Simulation summary

Calculations on a neutral vacant aluminum site (Va_Al) (site 1 of 3) in In2GaAl3P6 (space group Pm) (24-atom cell, from the pure elements) with MACE-MPA-0 (machine-learned potential) yield a defect formation enthalpy ΔHf of 3.64 eV.